First-principles data

BaPd₄B (barium palladium boride) [No. 62], platinum replacing palladium (PtPd) (11-fold site), 1 in 16 by DFT-HSE06 → density of states within about 0.4 eV of the Fermi energy 0.229 states/eV per atom
InGaAl₂N₄ (indium gallium aluminum nitride) [No. 6], neutral aluminum vacancy (VAl) (site 3 of 4), 32-atom cell by r2SCAN+D4 (remark: doubtful: the cell, or its vacuum, may be too small for this result) → net spin magnetisation per cell 1 μB, largest local spin magnetic moment μ_spin 0.581 μB
Mo₃S₃SeTe₂ [No. 8], 2D form, 1 layer by r2SCAN+D3(BJ) → formation energy -0.64 eV per atom
SrMnNiAs₂ (strontium manganese nickel arsenide) [No. 119], (100)-oriented surface, 6.0 Å film by DFT (LDA) → density of states within about 0.2 eV of the Fermi energy 0.675 states/eV per atom, spin polarisation near the Fermi level -16.40 %, largest local spin magnetic moment μ_spin 2.981 μB